Calculated properties

According to r²SCAN, an O vacancy with added 2 H near the interface of amorphous Al2O3 on amorphous SiO2 (2.1 Å into the amorphous Al2O3 from interface 1) (remark: one site in one model; a metastable level in HSE06; the same calculation in HSE06 missed its lab check) has a (+2/+1) charge transition level above the a-Al$_{2}$O$_{3}$ VBM of 3.66 eV and a (+1/0) charge transition level above the a-Al$_{2}$O$_{3}$ VBM of 0.87 eV.